Simulation summary

Compound  System  Functional  Remark  Quadrupole coupling C_Q of ¹¹⁵In [MHz]
low-density a-InGaZnO4 model with ρ = 4.75 g·cm⁻³  In atom (bonded to 5 O; to 4 O without the defect; 3.06 Å from the defect) at interstitial H (charge +1; as a hydroxyl; nearest metals Zn at 2.6 Å, Zn at 2.6 Å and In at 3.1 Å)  HSE06 on r2SCAN geometries  such values missed their lab check, which had only other elements; a learned potential made the glass  -339